## substitutional Br on the S site in freestanding GaS monolayer
HSE06 results
remark: such values missed their lab check
transition level above valence band (+1/0): 2.20 eV
transition level below conduction band (+1/0): 1.03 eV
transition level relative to the vacuum level (+1/0): -4.57 eV
transition level above valence band (0/-1): 2.40 eV
transition level below conduction band (0/-1): 0.84 eV
transition level relative to the vacuum level (0/-1): -4.37 eV

## diamond cubic Si (Fd-3m), Cd on Si's site, in its lowest form at each charge
DD-r2SCAN results
remark: the spin is unsure
transition level above valence band (0/-1): 0.48 eV
pressure coefficient of the transition level's height above the valence band (0/-1): -3 meV/GPa
pressure coefficient of the transition level's depth below the conduction band (0/-1): -14 meV/GPa
experimental value: Si (Fd-3m): defect level above the valence band 0.55 eV (for Cd, acceptor)